DFT results

We ran r2SCAN meta-GGA on orthorhombic Mg3Rh2Ag2 (space group Cmmm) and found that its mean Bader basin volume V_Bader of Mg is 5.4 Å3, its mean Bader basin volume V_Bader of Rh is 25.6 Å3 and its mean Bader basin volume V_Bader of Ag is 23.9 Å3.
When tetragonal TiFeRh4Zn2 (space group P4/mmm) is calculated with r2SCAN meta-GGA, the electron occupation of the 3d subshell per titanium atom is 2.8, the centre of gravity of the occupied Ti 3d states with respect to the Fermi energy is -2.61 eV, the electron occupation of the 3d subshell per iron atom is 6.4, the centre of gravity of the occupied Fe 3d states with respect to the Fermi energy is -3.66 eV, the electron occupation of the 4d subshell per rhodium atom is 8.5 and the centre of gravity of the occupied Rh 4d states with respect to the Fermi energy is -2.60 eV.
We ran r2SCAN+U shifted to the HSE06 gap on LiNiO2 (space group P21/c) and found that its refractive index at 589 nm for light polarized at 29° to a is 2.49, its refractive index at 589 nm for light polarized at 11° to b is 2.67 and its index of refraction at 589 nm for light polarized 9° from the c-axis is 2.90.
When monoclinic BaIrSn (space group C2/m) is calculated with r2SCAN meta-GGA, the lightness in the CIE L*a*b* color space is 73, the CIELAB red-green coordinate a* is 0.00, the b* value is 3 and the chroma (C*_ab) is 3.
When tetragonal Rh5Ir2Zn (space group I4/mmm) is calculated with r2SCAN meta-GGA, the absorptive part of the interband relative permittivity at 3 eV is 17 and the absorptive part of the interband relative permittivity at 5 eV is 5.2.
When Y2(CN2)NCl (space group Cmmm) is calculated with r2SCAN meta-GGA, the VB1–VB2 splitting is 0.45 eV.
We ran r2SCAN+rVV10 on orthorhombic La5Ge2Bi2 (space group Cmce) and found that its bare plasma frequency ω_pl is 1.53 eV, its root mean square (RMS) electron velocity on the Fermi surface is 1.93 ×10⁵ m/s, its interconnect figure of merit ρλ is 43.8 ×10⁻¹⁶ Ω m², its lowest Drude plasma frequency is 1.37 eV, its maximum plasma frequency is 1.68 eV and its resistivity × MFP along the best axis is 37.7 ×10⁻¹⁶ Ω m².
When TlPbBr3 (space group R3c) is calculated with r2SCAN+rVV10, the nearest-neighbour Pb–Br distance is 2.98 Å and the nearest-neighbour Tl–Br distance is 3.31 Å.